DFT results

At the TPSS level, orthorhombic FeIr<sub>5</sub> (space group Cmmm) shows a magnetic moment of 0.00 μB per atom. According to HSE06, MnCo2Ge (space group Fm-3m) (-3% biaxial strain in the (001) plane) has a magnetic moment of 1.33 μB per atom. Experiment gives unstrained MnCo2Ge (L21, Fm-3m) a saturation moment per atom of 1.28 μB (spontaneous magnetisation at 4.2 or 5 K). At the optB88-vdW+U level, orthorhombic CrGaS<sub>3</sub> (space group Cmc2<sub>1</sub>) shows a magnetic moment of 0.60 μB per atom. According to HSE12s, trigonal CsNaCrCl<sub>6</sub> (space group P312) (same cell size and shape as CsNaMoCl<sub>6</sub>) has a magnetic moment of 0.22 μB per atom. According to SOGGA11, cubic Sc<sub>3</sub>FeO (space group Pm-3m) ((111) plane strained biaxially by -0.5%) has a magnetic moment of 0.22 μB per atom. According to HISS, LiSrCuCl6 (space group P312) has a magnetic moment of 0.22 μB per atom. At the PBEsol+U level, tetragonal Sr<sub>2</sub>Cr<sub>2</sub>OSe<sub>2</sub>F<sub>2</sub> (space group I4/mmm) (under an applied pressure of 12 GPa) shows a magnetic moment of 0.89 μB per atom. At the MVS level, orthorhombic Ti<sub>4</sub>Co<sub>3</sub>Cu (space group Pmmm) (+1.5% shear deformation between [100] and [010]) shows a magnetic moment of 0.21 μB per atom.